First-principles data

Compound, Symmetry, Case, Theory, Remark, Result
amorphous indium zinc oxide with an atomic In:Zn ratio of 2:1, -, "H atom (neighbours In at 1.85 Å (which has 4 O), In at 1.97 Å (3 O); nearest O at 2.43 and 2.56 Å) at an O vacancy with one H 3.1 Å away (charge -1; as H on metal; the missing O was bonded to 3 In; the metals nearest to the vacant site are In at 1.5 Å, In at 2.1 Å, In at 2.4 Å, Zn at 2.4 Å and In at 3.6 Å)", HSE06 on r²SCAN geometries, "such values missed their lab check, which had only other elements; a learned potential made the glass; it may ionize in a larger cell; metals trap two of the electrons, and in HSE06 such forms are almost never as stable as charge +1; includes a lasting rearrangement of the glass", NQCC C_Q for ²H 0.054 MHz; EFG tensor asymmetry 0.33
fluorinated (001)-oriented m-HfO2 slab with 7.6 bridge-bonded F atoms per nm², -, "C atom (bonded to 2 H and C, and to Hf of the surface) of intact adsorbed C2H4, surface coverage 0.95 nm⁻²", r²SCAN ΔSCF on r²SCAN+rVV10 geometries, "not checked against measurements; one of several forms of this termination; the surface is metastable, as it has a lower form", "C 1s binding energy minus that of C bonded to 2 H and C in gaseous C2H4 -0.28 eV; C 1s chemical shift in the initial-state approximation, referenced to carbon bonded to 2 H and one C in the free C2H4 molecule 1.17 eV; final-state contribution to the C 1s core-level shift relative to C bonded to 2 H and C in gas-phase C2H4 -1.45 eV"
WZ Al0.75Y0.25N(0001) between B-terminated ZrB2(0001) plates with no voltage across them, -, "8 cation planes thick, ordered alloy with zigzag chains of the rarer cation, AlB2-type ZrB2 strained to fit the film, abrupt single-domain model, planes numbered from the interface P points away from", r²SCAN+rVV10, not checked against measurements; the electrode is strained by up to 5.6%, average Bader charge of the cations in cation plane 1 2.28 e; average Bader charge of the cations in cation plane 2 2.28 e; average Bader charge of the cations in cation plane 3 2.28 e; average Bader charge of the cations in cation plane 4 2.28 e; average Bader charge of the cations in cation plane 5 2.28 e; average Bader charge of the cations in cation plane 6 2.28 e
interstitial hydrogen close to the interface of a-HfO2 on 1L WS2, -, "0.4 Å into monolayer WS2 from interface 2, bonded to 1 O in charge state +1 and to 1 Hf in charge state -1", HSE06+D3(BJ), one site in one model; this method missed its lab check, "a_iso (183W, atom with the most spin, q = 0) 36.1 MHz"
"ZnEt2 adsorbed on hydroxylated α-Al2O3(0001), with 5.1 terminal OH and 5.1 bridging OH per nm²", -, "non-dissociative adsorption, θ = 0.73 nm⁻²", HSE06-D3//r²SCAN+rVV10, not checked against measurements, adsorption energy E_ads (negative = exothermic) -0.74 eV
SiO2 on Si(001), -, "Si dangling bond (backed by three Si, a centre of the Pb family) near the interface, 0.9 Å into the Si from interface 1, total charge 0, reaction: Si-H + H′2 → Si-H′ + HH′", HSE06 + transition-state theory with a kT/h prefactor, one path at one site in one model; this method missed its lab check, "order of magnitude, log10(k/s⁻¹), of the forward rate with zero-point vibrational energy correction at 125 °C -20.5; order of magnitude, log10(k/s⁻¹), of the forward rate with zero-point vibrational energy correction at 400 °C -6.6; log10(k_reverse [s⁻¹]) at 125 °C, incl. ZPE -18.5; log10(k_reverse [s⁻¹]) at 400 °C, incl. ZPE -5.5"
boron nitride, -, "primary knock-on boron atom, h-BN structure, bonded to 3 N, 192-atom cell, 0 K, r2SCAN+rVV10 lattice parameters, PKA direction [0.37 -1 0.63 0.62] in four-index notation, 58° off-bond, 0.6 Å impact parameter on the N atom 4.1 Å ahead, individual trajectory, recoil energy 39.1 eV", r²SCAN molecular dynamics, -, excess potential energy over the defect-free crystal at t = 22.89 fs 24.34 eV; excess potential energy over the defect-free crystal at t = 35.22 fs 29.60 eV; excess potential energy over the defect-free crystal at t = 51.01 fs 30.71 eV; excess potential energy over the defect-free crystal at t = 77.38 fs 26.21 eV; excess potential energy over the defect-free crystal at t = 114.76 fs 24.81 eV; excess potential energy over the defect-free crystal at t = 171.68 fs 23.86 eV
gaseous IO2, -, name: iodine dioxide, binary-encounter-Bethe (BEB) theory on G0W0 levels//ωB97X-D3(BJ), not checked against measurements, Maxwellian-averaged ionization rate coefficient at an electron temperature of 2 eV 1.4e-16 m³/s; Maxwellian-averaged ionization rate coefficient at an electron temperature of 3 eV 1.3e-15 m³/s; Maxwellian-averaged ionization rate coefficient at an electron temperature of 5 eV 9.1e-15 m³/s; Maxwellian-averaged ionization rate coefficient at an electron temperature of 10 eV 5e-14 m³/s
α-quartz silica, P3221, "S dopant on an O site adjacent to Na at an interstitial site (S_O–Na_i), charge 0, spin 1/2, about C1 symmetry, nucleus: O with 2 Si at 1.59 to 1.73 Å and 1 Na at 2.48 Å, 1.73 Å from the atom with the most spin", r²SCAN on HSE06 geometries, in a test radical the isotropic part was over 25% off the all-electron value, ¹⁷O hyperfine coupling (Axx + Ayy + Azz)/3 -119 MHz; A_dip(¹⁷O) (A∥ = A_iso + 2A_dip) -18.2 MHz
"Al2O3-covered, arsenic-terminated In0.5Ga0.5As(001)", -, "As atom (bonded to 1 Ga at 2.45 Å, 1 Al at 2.59 Å and 1 In at 2.67 Å; 2.3 Å from the defect's centre; 0.8 Å into the In0.5Ga0.5As from the interface) at an As dangling bond (backed by one Al, one Ga and one In) with added OH (charge -2; 0.1 Å into the In0.5Ga0.5As from the interface) in a stack", HSE06 ΔSCF, atoms' shifts narrowly missed their lab check; one small model of the interface; the alloy is an ordered stand-in; the passivant doesn't stay bonded at the defect; the defect has rebonded away from its first site, As 3d core-level shift (CLS) referenced to the same atom in the defect-free cell -1.63 eV
gallium antimonide, -, Bi dopant on a Ga site (Bi_Ga), r²SCAN+rVV10 with HSE06 band edges, an unsure finite-size correction, "E_ZPL (hole capture, initial charge 0) 0.48 eV"
reaction Hf(CH3O)(MeCp)2(CH3)(NH)* + H* → Hf(CH3O)(MeCp)2(NH)* + CH4* on Hf/N-terminated HfN(100), -, -, r²SCAN+rVV10//rev-vdW-DF2, the same calculation in rev-vdW-DF2 missed its lab check; a much lower path may exist, transition-state energy relative to the separately adsorbed reactants 2.52 eV
"hydroxylated bixbyite In2O3(111), with 3.4 bridging OH per nm²", -, "F atom (in F5W; bonded to W; F-W 1.89 Å) of the adsorbed product of the step O-H* + WF6 → O-WF5* + HF, coverage 0.56 per nm²", r²SCAN on r²SCAN+rVV10 geometries, the product may have lower forms, F Bader charge (ground state) -0.63 e
dissociation of adsorbed N2H4 into 2 adsorbed NH2 on Ru(0001) at a F precoverage of 11.8 nm⁻², -, in-plane cell area 1.02 nm², harmonic transition-state theory on r²SCAN+rVV10//rev-vdW-DF2, the same calculation in rev-vdW-DF2 missed its lab check on clean surfaces' barriers, "log10(kf/s⁻¹) at 200 °C -3.6; log10(kf/s⁻¹) at 300 °C -0.5; log10(kf/s⁻¹) at 400 °C 1.6; log10 of the site-normalized backward rate constant in s⁻¹ at unit coverages, 300 °C -0.8"
orthorhombic (Pca2_1) Hf0.5Zr0.5O2(001) ferroelectric capacitor with Ta-terminated TaN(111) electrodes at zero bias, -, "film: 8 cation layers of ordered alloy, electrodes: rock-salt TaN strained to film, model: abrupt and single-domain, P reference: cubic fluorite, top interface: 1/2 F added per outermost cation, P direction: toward top", LDA on r²SCAN+rVV10 geometries, not checked against measurements; an electrode reconstructed, out-of-plane E-field in the film (negative if depolarizing) -0.6 MV/cm
amorphous indium zinc oxide with an atomic In:Zn ratio of 5:1, -, "O atom (bonded to 3 In; to 4 In without the defect; 3.02 Å from the defect) at an O vacancy holding one H (charge -1; as H on metal; the missing O was bonded to 3 In; nearest metals In at 1.9 Å, In at 2.0 Å, In at 3.4 Å, In at 3.5 Å and Zn at 3.5 Å)", r²SCAN, "such values missed their lab check; a learned potential made the glass; it may ionize in a larger cell; metals trap two of the electrons, and in HSE06 such forms are almost never as stable as charge +1", C_Q(¹⁷O) 5.02 MHz; EFG tensor asymmetry 0.52
bare GaN(10-10), -, "Si atom (bonded to 4 F, and to N of the surface) of intact adsorbed SiF4, coverage 1.01 per nm²", PBEsol ΔSCF on r²SCAN+rVV10 geometries, "not checked against measurements; partly dissociated, with a bond stretched by over 18%", XPS chemical shift of Si 2p3/2 vs. Si bonded to 4 F in SiF4(g) -3.23 eV
amorphous indium gallium oxide with an atomic In:Ga ratio of 1:2, -, H on metal at an O vacancy holding one H (charge -1; with two electrons trapped on metals), r²SCAN, "such values missed their lab check, which had only other elements; a learned potential made the glass; some sites may ionize in a larger cell; some sites aren't minima in HSE06; some sites include a lasting rearrangement of the glass; most sites are probably less stable than at charge +1", "size of the quadrupole coupling C_Q of ²H, mean over the 3 sites where it's bonded to 2 In 0.057 MHz; size of the quadrupole coupling C_Q of ²H, mean over the 7 sites where it's bonded to 1 In and 1 Ga 0.068 MHz"
silicon, -, "substitutional Au impurity adjacent to a substitutional N impurity (Au_Si–N_Si), spin state with total moment 2 μB for defect charge 0 and 1 μB for defect charge -1", HSE06, the spin is unsure; such values missed their lab check, FWHM at 0 K of the luminescence from electron capture by a centre of charge 0 0.10 eV; 0 K emission peak width (FWHM) for capture of a VBM hole by the -1 charge state 0.12 eV
bare Ti(0001), -, "ordered monolayer of the thiol C18H38S (R-SH → RS* + ½ H2, R = octadecyl), 4.49 molecules per nm², 1 per cell", rev-vdW-DF2, "r2SCAN+rVV10's magnetism here may be an artefact; without spin, though the layer may be magnetic", total number of gauche linkages in the tails 0 per cell; average number of bonds to the surface 3 per molecule; mean molecule–substrate sulfur–titanium bond distance 2.42 Å
gaseous InF3(NHMe2), -, name: (dimethylamine)trifluoroindium, G0W0@ωB97X-D3(BJ)//ωB97X-D3(BJ), -, "negative of the energy of occupied level 1 relative to vacuum, counted from the highest, degenerate levels grouped 12.1 eV"
elementary step BH3* → BH2* + H* on the Ir(111) surface precovered by 2.5 Me-amd nm⁻², -, "1.61 nm² cell, Me-amd: N,N'-dimethylacetamidinate", harmonic transition-state theory on r²SCAN+rVV10//rev-vdW-DF2, the same calculation in rev-vdW-DF2 missed its lab check on clean surfaces' barriers; any barrier to entering the layer is left out; no saddle was found on the path; further bonds break past the saddle, decadic logarithm of the reactive sticking coefficient at 300 °C in the absence of blocking by the layer 0.0
splitting of the Hf–N bond of HfF3-NHHf(OH)3 (a molecular model of the oxidised surface of hafnium nitride) on reaction with HCl in water, -, "with 3 extra waters treated explicitly, 1 mol L⁻¹ preassembled etchant, metal first coordinates the incoming group", PBE0-D3(BJ)/SMD//B3LYP-D4, "this method missed its lab check; includes the metal's uptake of water; the metal may hold too few waters; forms with a further bridge, which can be much lower, were left out", "Gibbs free energy of the reactant complex relative to the separated reactants at 25 °C -174.8 kJ/mol; activation free energy from the separated reactants to the first transition state (Hf–Cl bond formation) at 25 °C -139.1 kJ/mol; intermediate free energy referenced to the free reactants (bond not yet broken, entering group other than water bonded to the metal, 25 °C) -189.5 kJ/mol; ΔG_TS2 relative to the free reactants (Hf-N breaking, T = 25 °C) -128.9 kJ/mol; G_rel of the product complex (25 °C, reference: infinitely separated reactants) -237.7 kJ/mol"
the reaction Sc(N(CH3)2)3(g) + SiH3N(CH3)2(g) → ScSi(s) + 4 CH3NCH2(g) + 7/2 H2(g), -, -, CCSD(T) with measured sublimation enthalpies and rev-vdW-DF2's formation energy of the solid, -, ΔHr at 298 K 3.56 eV